First-principles data

We ran r²SCAN on a free-standing (110) slab, 2.27 nm thick, of tetragonal WSi2 (space group No. 139) (10-layer slab) and found that its relaxed interlayer spacing (layers 1 and 2 from the top) is 2.248 Å, its relaxed interlayer spacing (layers 2 and 3 from the top) is 2.276 Å and its relaxed interlayer spacing (layers 3 and 4 from the top) is 2.271 Å.

We ran HSE06 (relaxed in HSE06) + transition-state theory with r2SCAN prefactors on an O vacancy holding two H in amorphous In-Ga oxide (In:Ga = 1:2) (mean value over the sites) (remark: a learned potential made the glass; not checked against measurements; a larger cell would probably lower r2SCAN's barrier at some sites) and found that its log10 of the lowest-barrier hop's rate per second (charge 0, from two H on metals to one H on metal and a hydroxyl, at 100 °C) is -3.2, its log10 of the lowest-barrier hop's rate per second (charge 0, from two H on metals to one H on metal and a hydroxyl, at 250 °C) is 1.5 and its log10 of the lowest-barrier hop's rate per second (charge 0, from two H on metals to one H on metal and a hydroxyl, at 400 °C) is 4.1.

When the reaction O(surface) + 2 HF(g) → 2 F(surface) + H2O(g) on fluorinated bixbyite In2O3(111) with 3.4 bridging F per nm², after 2.3 O per nm² were each swapped for 2 F (1.78 nm^2 surface supercell) is calculated with RPBE//r2SCAN+rVV10 (remark: not checked against measurements; a rebuilt layer, which a real surface needn't reach), the mean reaction energy (from zero up to this coverage) is -0.85 eV and the mean reaction energy (from 1.7 per nm² up to this coverage) is -0.89 eV.

When the etch step (*Ge)(*GeH)(*Si)Si(OH) + HBr(g) → (*Ge)(*GeH)(*Si)SiBr + H2O(g) (HBr replacing OH) on slab of Si0.5Ge0.5(100) with OH and H bonded to the Si and Ge atoms of each dimer, respectively, on alternating sides of the row (attack on the 1.66 Å bond of Si, initial distances to O, Si, Ge and Ge of 1.66, 2.36, 2.40 and 2.47 Å respectively, 1.22 nm² slab cell) is calculated with transition-state theory on HSE06-D3(BJ)//r2SCAN+rVV10 with a ωB97M-V cluster correction (remark: r2SCAN+rVV10 missed its lab check on barriers; one random arrangement of the alloy), the log10 of the rate of crossing the barrier in s⁻¹ (from the gas at 1 Torr, per free site, 25 °C) is -4.4, the log10 of the rate of crossing the barrier in s⁻¹ (from the gas at 1 Torr, per free site, 250 °C) is -1.7, the log10 of the rate of crossing the barrier in s⁻¹ (from the gas at 1 Torr, per free site, 600 °C) is -0.1, the log10 of the rate constant of crossing the barrier in s⁻¹ (from the adsorbed state, 25 °C) is -0.5, the log10 of the rate constant of crossing the barrier in s⁻¹ (from the adsorbed state, 250 °C) is 4.9 and the log10 of the rate constant of crossing the barrier in s⁻¹ (from the adsorbed state, 600 °C) is 7.8.